Calculated properties

1. monoclinic Zn3Fe3B (Pm, #6): r2SCAN meta-GGA shear modulus 45 GPa, Young's modulus 118 GPa
2. monoclinic SnBa2Te4 (P2_1, #4): r²SCAN+rVV10 shear modulus 12 GPa, Young's modulus 31 GPa
3. monoclinic NbMnLa2O6 (P2_1/c, #14): r2SCAN meta-GGA shear modulus 56 GPa, Young's modulus 151 GPa
4. orthorhombic Mn6Si5 (Ibam, #72): r2SCAN meta-GGA shear modulus 94 GPa, Young's modulus 235 GPa
5. orthorhombic Cd2PI (Pna2_1, #33): r2SCAN meta-GGA shear modulus 11 GPa, Young's modulus 30 GPa
6. triclinic CsGa4O4H3F8 (P1, #1): r2SCAN meta-GGA shear modulus 55 GPa, Young's modulus 137 GPa
7. monoclinic Sc14Cs4S21 (C2/m, #12): r²SCAN+rVV10 shear modulus 23 GPa, Young's modulus 59 GPa
8. rhombohedral ZrHf2YN4 (R-3m, #166): r2SCAN meta-GGA shear modulus 158 GPa, Young's modulus 391 GPa
9. triclinic TiPb2OF6 (P1, #1): r2SCAN meta-GGA shear modulus 20 GPa, Young's modulus 51 GPa
10. Ca8Gd15CuO32 (C2/m): r2SCAN meta-GGA shear modulus 42 GPa, Young's modulus 113 GPa
11. orthorhombic SnZnMgO4 (Imma, #74): r2SCAN meta-GGA shear modulus 75 GPa, Young's modulus 195 GPa
12. BaCuP (P63/mmc): r2SCAN meta-GGA shear modulus 40 GPa, Young's modulus 100 GPa
13. trigonal TaBN (P-3m1, #164): r²SCAN+D4 shear modulus 51 GPa, Young's modulus 132 GPa
14. triclinic Hf9Bi6Te16 (P-1, #2): r²SCAN+rVV10 shear modulus 11 GPa, Young's modulus 30 GPa
15. rhombohedral In3ScS6 (R3, #146): GGA-PBEsol shear modulus 27 GPa, Young's modulus 72 GPa
16. rhombohedral Hf3Y5N8 (R-3m, #166): r²SCAN+rVV10 shear modulus 158 GPa, Young's modulus 381 GPa
17. ScGa3O6 (R-3): r2SCAN meta-GGA shear modulus 92 GPa, Young's modulus 242 GPa
18. foordite (Nb2SnO6): r2SCAN meta-GGA shear modulus 59 GPa, Young's modulus 150 GPa
19. Al3V3O8 (R3m): r2SCAN meta-GGA shear modulus 112 GPa, Young's modulus 286 GPa
20. Li24CuZn7P4 (P3m1): r2SCAN meta-GGA shear modulus 26 GPa, Young's modulus 64 GPa
21. Gd7Cu16AuO32 (P1): r²SCAN+U shear modulus 62 GPa, Young's modulus 165 GPa
22. monoclinic Y2LiKGe2S6 (P2_1/m, #11): r²SCAN+rVV10 shear modulus 21 GPa, Young's modulus 50 GPa
23. rhombohedral CoGa3B4O12 (R-3, #148): r2SCAN meta-GGA shear modulus 126 GPa, Young's modulus 317 GPa
24. cubic Al7Cu16Nd6 (Fm-3m, #225): r2SCAN meta-GGA shear modulus 44 GPa, Young's modulus 114 GPa
25. hexagonal GaIn4Pt3Cs (P6/mmm, #191): r²SCAN+rVV10 shear modulus 28 GPa, Young's modulus 69 GPa
26. Co3As2O6 (Pbam): r²SCAN+U shear modulus 17 GPa, Young's modulus 46 GPa
27. trigonal V7S8 (P3_121, #152): r2SCAN meta-GGA shear modulus 63 GPa, Young's modulus 155 GPa
28. hexagonal CrNb14B30 (P6/mmm, #191): r2SCAN meta-GGA shear modulus 213 GPa, Young's modulus 514 GPa
29. W2Te3Se (P3m1): r²SCAN+rVV10 shear modulus 34 GPa, Young's modulus 81 GPa
30. monoclinic Mo6Sc2BiLiO24 (P2_1, #4): r2SCAN meta-GGA shear modulus 18 GPa, Young's modulus 40 GPa
31. cubic Mn4AgSe8 (F-43m, #216): r2SCAN meta-GGA shear modulus 16 GPa, Young's modulus 44 GPa
32. antifluorite K2O: r2SCAN meta-GGA shear modulus 15 GPa, Young's modulus 39 GPa